[rev-vdW-DF2//r2SCAN+rVV10] α-cristobalite SiO2(101) with 4.9 OCH3 per nm² and adsorbed HfCl4, non-dissociative adsorption, θ = 0.61 nm⁻² (remark: not checked against measurements; distant slab atoms move, so it may depend on the cell's size): E_slab+ads − E_slab − E_ads,free = -0.74 eV
[r2SCAN+rVV10] Nb(110) with 3.3×10¹⁴ cm⁻² Br adsorbed on the terrace, etch step *NbBr2 + *Br → NbBr3(g) (the Nb is an adatom, and takes Br from the terrace), cell area 1.23 nm²: interatomic Nb-Br distance in the activated complex (bond made by the reaction) = 3.62 Å, Nb-Br distance at the transition state, a bond that the reaction breaks, shorter of two = 2.64 Å, Nb-Br interatomic distance at the saddle point, longer of two bonds the reaction breaks = 3.82 Å, lower bound on the imaginary frequency of the transition state = 55 cm^-1
[HSE06 + Boltzmann transport with a constant mean free path] Sn2Ru (I4/mcm), r2SCAN lattice parameters and atomic positions (remark: the same calculation in r2SCAN missed its lab check; a component's sign depends on the scattering that is assumed): ordinary Hall effect (OHE) coefficient in a weak a-axis magnetic field at 295 K (negative for electrons) = 1.55 ×10⁻¹⁰ m³/C, normal Hall coefficient at 295 K in a weak magnetic field parallel to c (negative for n-type conduction) = 1.65 ×10⁻¹⁰ m³/C, direction-averaged initial slope dρ_H/dB of the ordinary Hall resistivity at 295 K (negative if electron-like) = 1.58 ×10⁻¹⁰ m³/C
[transition-state theory on rev-vdW-DF2//r2SCAN+rVV10] pristine (100) surface of TiN, reaction AlMe3 → AlMe2* + Me* (AlMe3 = trimethylaluminium), 1.16 nm² supercell, gas pressure 10 Pa (remark: this method missed its lab check on sticking probabilities; with estimated vibrations): log10(k/s⁻¹) from the adsorbed state at 250 °C = -0.9
[r2SCAN+rVV10//rev-vdW-DF2] sublimation Sm(C2H12B2N)3(s) → Sm(C2H12B2N)3(g) (C2H12B2N has SMILES [BH3-][N+]([BH3-])(C)C), structural motif: chains, space group: P21/c, formula units per primitive cell: 4 (remark: the same calculation in rev-vdW-DF2 missed its lab check on differences between like compounds): static sublimation energy without vibrational contributions = 132.9 kJ mol⁻¹, heat of sublimation at 298 K (approximated as static energy − 2RT) = 128.0 kJ mol⁻¹
[transition-state theory on HSE06-D3(BJ)//r2SCAN+rVV10] wz-CoO(0001) with 5.7 bridging OH nm⁻², as a model of the native oxide on cobalt, reaction MoCl5 → MoCl5* (between the inhibitors) at a full inhibitor layer of aniline (bound by aniline + OH* → C6H6N* + H2O; 3.6 per nm²), 1.40 nm² supercell, gas pressure 10 Pa (remark: not checked against measurements; from a constrained structure, not a true saddle; its electronic state is in doubt; the adsorbed precursor is ionized, so this holds only at about one per cell; the product can fall back, so it assumes a further step that takes 1 s; the top may be a constrained point on the way into the layer; with estimated vibrations): log10 of the site-normalized net reaction rate in s⁻¹ at 250 °C, with competing channels neglected = 4.1, log10 of the site-normalized net reaction rate in s⁻¹ at 400 °C, with competing channels neglected = 4.1, log10 of the site-normalized net reaction rate in s⁻¹ at 550 °C, with competing channels neglected = 3.1
[PBEsol (partly with r2SCAN force constants) + T-matrix and Boltzmann transport] monoclinic hafnia (P21/c), Al-for-Hf substitution, 1E20 defects/cc, defect charge -1, free-carrier scattering off (remark: the same calculation in r2SCAN missed its lab check on dopants that give free carriers; the host's anharmonic force constants fit less well than usual): average mass-only phonon-defect scattering rate at 1.5 THz = 0.76 ns⁻¹, average mass-only phonon-defect scattering rate at 2 THz = 2.3 ns⁻¹, average mass-only phonon-defect scattering rate at 3 THz = 12 ns⁻¹, average mass-only phonon-defect scattering rate at 4 THz = 38 ns⁻¹, average mass-only phonon-defect scattering rate at 6 THz = 51 ns⁻¹, average mass-only phonon-defect scattering rate at 8 THz = 19 ns⁻¹
[DD-PBE0] substitutional N on the O site in amorphous In-Ga-O (In:Ga = 1:2), at an O position whose bonds measured 1.94 and 1.97 Å to Ga and 2.19 Å to In before the defect was introduced (remark: a learned potential made the glass; not checked against measurements, and a related check on crystals missed; one site in one model): reaction energy Er for occupying the vacant O site from ½N2 (charge state going from 0 to -1, electron chemical potential at the CBM, negative if downhill) = -0.21 eV, reaction energy Er for occupying the vacant O site from ½N2 (charge state going from +2 to -1, electron chemical potential at the CBM, negative if downhill) = -0.37 eV
[HSE06 hybrid DFT] an O vacancy with added S near the interface of amorphous Al2O3 on amorphous In3GaZn2O8, 0.4 Å into the amorphous In3GaZn2O8 from interface 1 (remark: one site in one model; this method missed its lab check): Fermi-contact term A_iso for S-33, atom of highest spin density, q = +1 = 31.7 MHz
[LAK on r2SCAN geometries] amorphous indium gallium zinc oxide with an atomic ratio of In:Ga:Zn = 3:1:2, O atom (bonded to 1 In, 1 Ga and 1 Zn; 3.83 Å from the defect) at an O vacancy holding one H (charge -1; as H on metal; the missing O was bonded to 3 In and 1 Zn; nearest metals Zn at 1.7 Å, In at 2.1 Å, In at 2.4 Å, In at 2.5 Å and In at 3.5 Å) (remark: such values missed their lab check; a learned potential made the glass; it may ionize in a larger cell; metals trap two of the electrons, and in HSE06 such forms are almost never as stable as charge +1; the sign means little, as η is near 1): C_Q (e²qQ/h) of ¹⁷O = 4.67 MHz
[r2SCAN+rVV10//rev-vdW-DF2] AlH2Cl* → AlHCl* + H* on Cu(111) (remark: the same calculation in rev-vdW-DF2 missed its lab check): energy barrier for the surface reaction from the adsorbed initial state = 0.03 eV, apparent activation energy relative to the gas-phase reactant = -2.08 eV
[r2SCAN with HSE06 band edges + a hydrogenic model with r2SCAN's band mass] wurtzite InN (P63mc), Si on In's site, with chemical potentials relative to the elements of -2.71 eV for Si and 0 eV for In (remark: an unsure finite-size correction; not checked against measurements): formation energy E_f of the defect with charge 0 for a Fermi level at the top of the valence band = -0.36 eV
[r2SCAN meta-GGA] zinc-blende GaAs (F-43m), Ti migration by the interstitial mechanism, path: the lowest for long-range travel, charge +1 (remark: this method missed its lab check): lowest eigenvalue of the saddle-point elastic dipole tensor relative to the orientation-averaged ground state (positive for lattice expansion) = 2.7 eV, ΔP2 (ΔP1 ≤ ΔP2 ≤ ΔP3), principal values of the saddle-point elastic dipole minus the orientation-averaged ground-state dipole, positive = expansive = 5.7 eV, maximum eigenvalue of the elastic dipole difference P_saddle − ⟨Pgs⟩, with ⟨ ⟩ the average over orientations (positive = expansive) = 7.8 eV
[rev-vdW-DF2 with spin-orbit coupling] 4-layer stack of H-MoTe2 in AbA BcB CbC BaB stacking, atomic planes listed from the bottom, A/B/C for anions and a/b/c for cations (remark: not checked against measurements): valence band maximum at the K point with respect to the top-surface vacuum level = -4.955 eV, layer-projected weight of the valence band maximum (VBM) on layer 1 from the bottom = 0.00 %, layer-projected weight of the valence band maximum (VBM) on layer 2 from the bottom = 0.00 %, layer-projected weight of the valence band maximum (VBM) on layer 3 from the bottom = 2 %, layer-projected weight of the valence band maximum (VBM) on layer 4 from the bottom = 98 %, conduction band edge at a fraction 0.60 of the path from Γ to K with respect to the vacuum level above the slab = -4.204 eV
[r2SCAN meta-GGA] Si:B (Fd-3m, 3.12 at.% substitutional, N_B = 1.5×10²¹ cm⁻³), periodic neutral impurities, r2SCAN lattice of the undoped host: average relative change in lattice parameter for an unconstrained cell = -0.909 %, dopant lattice expansion coefficient β = (Δa/a)/N = -5.87 Å³
[r2SCAN meta-GGA] low-density amorphous InGaZnO4 (5.24 g/cm³), Zn atom (bonded to 4 O; to 5 O without the defect; 2.61 Å from the defect) at an O vacancy holding one H (charge -1; as H on metal; the missing O was bonded to 2 In and 2 Zn; nearest metals In at 1.5 Å, In at 2.1 Å, Zn at 2.5 Å, Zn at 2.6 Å and Ga at 3.9 Å) (remark: such values missed their lab check; a learned potential made the glass; metals trap two of the electrons, and in HSE06 such forms are almost never as stable as charge +1): QCC C_Q for Zn-67 = 19.1 MHz, asymmetry parameter η of the electric field gradient tensor = 0.87